According to PBEsol, CoNiIn in No. 156 (on the lattice of CoNiGe) has a nearest-neighbor distance averaged over all atoms of 2.410 Å and an average In-site bond length (11 nearest neighbors) of 2.536 Å. According to PBEsol, CaVAsBr in No. 25 has a formation enthalpy of -0.60 eV/atom. At the PBE level, Hf2Zr3O10 in I4/mmm shows a V/N of 11.1 Å^3/atom. According to SevenNet-l3i5 (machine-learned potential), Mg2SnPCl3 in No. 123 has an elastic tensor component C44 of 18.69 GPa. According to rev-vdW-DF2, Sr2HfTiO6 in Pmm2 (remark: doubtful) has a hole effective mass (harmonic mean over directions) of 1.404 mₑ. At the PET-MAD-S 1.6 (machine-learned potential) level, Ca2PCl in P3m1 shows a bulk elastic modulus of 39 GPa. According to PBEsol, In2AsSb in No. 115 has a V/N of 31.4 Å^3/atom. According to PBE, Pb2SnTe4 in No. 40 has a formation enthalpy of -0.24 eV/atom.